DFT results

O-covered Mo(110) under a strain of +1% by PET-MAD (a learned potential) => O adsorption energy at 1/4 ML -5.10 eV, O adsorption energy from 1/4 to 1/2 ML -4.86 eV, O adsorption energy from 1/2 to 1 ML -4.25 eV, upright O vibration at 1/4 ML 471 cm⁻¹
O on Sc(0001) by r²SCAN (VASP) => O adsorption energy at 1/4 ML -6.76 eV, O adsorption energy from 1/4 to 1/2 ML -6.72 eV, O adsorption energy from 1/2 to 1 ML -6.70 eV
O-covered Nb(110) under a strain of +1.5% by r²SCAN (our DFT code) => O adsorption energy at 1/4 ML -5.27 eV, O adsorption energy from 1/4 to 1/2 ML -4.96 eV, O adsorption energy from 1/2 to 1 ML -4.11 eV, upright O vibration at 1/4 ML 480 cm⁻¹
O-covered Zr(0001) under a strain of +2% by HSE06 (VASP) => O adsorption energy at 1/4 ML -6.32 eV, O adsorption energy from 1/4 to 1/2 ML -6.16 eV, O adsorption energy from 1/2 to 1 ML -5.50 eV, change in work function at 1/4 ML -0.23 eV
+2.4%-strained Tc(1 ML)/Pt(111) surface with adsorbed oxygen by HSE06 (VASP) => O adsorption energy at 1/4 ML -4.16 eV, O adsorption energy from 1/4 to 1/2 ML -3.38 eV, O adsorption energy from 1/2 to 1 ML -2.92 eV, change in work function at 1/4 ML -0.34 eV
+3%-strained Pd(1 ML)/Ru(0001) surface with adsorbed oxygen by PET-MAD (a learned potential) => O adsorption energy at 1/4 ML -1.91 eV, O adsorption energy from 1/4 to 1/2 ML -1.28 eV, O adsorption energy from 1/2 to 1 ML -0.114 eV, upright O vibration at 1/4 ML 436 cm⁻¹
+7.5%-strained Ni(1 ML)/Cu(111) surface with adsorbed oxygen by the mean of r²SCAN and BEEF-vdW => O adsorption energy at 1/4 ML -2.90 eV, O adsorption energy from 1/4 to 1/2 ML -2.34 eV, change in work function at 1/4 ML 0.60 eV, upright O vibration at 1/4 ML 355 cm⁻¹, energy of swapping the top two layers under oxygen 0.38 eV/atom
O-covered Pd(111) under a strain of -1.5% by BEEF-vdW (VASP, free layers: 2, k points: 12, layers: 6) => O adsorption energy at 1/4 ML -1.03 eV, change in work function at 1/4 ML 0.63 eV
O_ads on V/Ti(0001) capped with one monolayer of Al (strain = -4.5%) by HSE06 (our DFT code) => O adsorption energy at 1/4 ML -4.21 eV, O adsorption energy from 1/4 to 1/2 ML -4.39 eV, O adsorption energy from 1/2 to 1 ML -5.12 eV, change in work function at 1/4 ML -0.17 eV
O-covered Co(0001) under a strain of +4% by BEEF-vdW (VASP) => O adsorption energy at 1/4 ML -2.71 eV, O adsorption energy from 1/4 to 1/2 ML -1.94 eV, change in work function at 1/4 ML 0.53 eV, upright O vibration at 1/4 ML 436 cm⁻¹
chemisorbed O on 1 ML Al/W(110) by BEEF-vdW (VASP) => O adsorption energy at 1/4 ML -4.58 eV, upright O vibration at 1/4 ML 453 cm⁻¹
O on Os–Pt–Os(0001) under +4% strain by the mean of r²SCAN and BEEF-vdW => O adsorption energy at 1/4 ML -3.22 eV, O adsorption energy from 1/4 to 1/2 ML -2.70 eV, O adsorption energy from 1/2 to 1 ML -2.10 eV, change in work function at 1/4 ML -0.23 eV, upright O vibration at 1/4 ML 391 cm⁻¹, energy of swapping the top two layers under oxygen -0.16 eV/atom
oxygen on Re(0001) at +4% strain by PET-MAD (a learned potential) => O adsorption energy at 1/4 ML -5.21 eV, O adsorption energy from 1/4 to 1/2 ML -4.95 eV, O adsorption energy from 1/2 to 1 ML -4.03 eV, upright O vibration at 1/4 ML 520 cm⁻¹
O-covered Ni(111) under a strain of +4% by BEEF-vdW (VASP) => O adsorption energy at 1/4 ML -2.32 eV, O adsorption energy from 1/4 to 1/2 ML -1.51 eV, O adsorption energy from 1/2 to 1 ML -0.243 eV
oxygen on Be(0001) at -1.3% strain by PET-MAD (a learned potential) => O adsorption energy at 1/4 ML -4.42 eV, O adsorption energy from 1/4 to 1/2 ML -4.28 eV, O adsorption energy from 1/2 to 1 ML -2.35 eV, upright O vibration at 1/4 ML 499 cm⁻¹
oxygen on Ru(0001) by r²SCAN (our DFT code, four layers) => O adsorption energy at 1/4 ML -3.03 eV, O adsorption energy from 1/4 to 1/2 ML -2.39 eV, O adsorption energy from 1/2 to 1 ML -1.82 eV, change in work function at 1/4 ML 0.20 eV, upright O vibration at 1/4 ML 499 cm⁻¹
oxygen on a monolayer of Fe on Ni(111) at +3% strain by the mean of r²SCAN and BEEF-vdW => O adsorption energy at 1/4 ML -3.36 eV, upright O vibration at 1/4 ML 504 cm⁻¹, energy of swapping the top two layers under oxygen 0.21 eV/atom
O-covered Hf(0001) under a strain of +1% by PET-MAD (a learned potential) => O adsorption energy at 1/4 ML -7.44 eV, O adsorption energy from 1/4 to 1/2 ML -7.03 eV, O adsorption energy from 1/2 to 1 ML -6.54 eV, upright O vibration at 1/4 ML 465 cm⁻¹
oxygen on a monolayer of Al on Al on V(110) by PET-MAD (a learned potential) => O adsorption energy at 1/4 ML -5.49 eV, O adsorption energy from 1/4 to 1/2 ML -5.23 eV, O adsorption energy from 1/2 to 1 ML -5.62 eV, upright O vibration at 1/4 ML 458 cm⁻¹
chemisorbed O on 1 ML Ru/Ir(111) by the mean of r²SCAN and BEEF-vdW => O adsorption energy at 1/4 ML -2.89 eV, O adsorption energy from 1/4 to 1/2 ML -2.31 eV, O adsorption energy from 1/2 to 1 ML -1.78 eV, upright O vibration at 1/4 ML 480 cm⁻¹, energy of swapping the top two layers under oxygen 0.19 eV/atom
O on the Co(0001)-supported Ni monolayer with an interlayer of Cu (slab strained by -4.9%) by PET-MAD (a learned potential) => O adsorption energy at 1/4 ML -3.24 eV, O adsorption energy from 1/4 to 1/2 ML -2.08 eV, O adsorption energy from 1/2 to 1 ML 0.495 eV, upright O vibration at 1/4 ML 605 cm⁻¹
chemisorbed O on 1 ML Al/Ag(111) by PET-MAD (a learned potential) => O adsorption energy at 1/4 ML -5.29 eV, O adsorption energy from 1/4 to 1/2 ML -5.88 eV, O adsorption energy from 1/2 to 1 ML -6.70 eV, upright O vibration at 1/4 ML 380 cm⁻¹
oxygen on a monolayer of Fe on Au(111) at +2% strain by PET-MAD (a learned potential) => O adsorption energy at 1/4 ML -7.31 eV, O adsorption energy from 1/4 to 1/2 ML -4.53 eV, O adsorption energy from 1/2 to 1 ML -5.00 eV, upright O vibration at 1/4 ML 610 cm⁻¹
oxygen on Ag(111) by HSE06 (VASP, free layers: 2, k points: 12, layers: 4) => O adsorption energy at 1/4 ML 0.16 eV, change in work function at 1/4 ML 1.4 eV